Computed values

Formula & Symmetry & Functional & Energy of mixing ΔE$_{mix}$ (reference states: MgHg$_{2}$Se$_{3}$ and ZnHg$_{2}$Se$_{3}$, both in space group Imm2) [meV/atom] \\
\hline
Hg$_{4}$ZnMgSe$_{6}$ & #8 & r²SCAN & 1.020 \\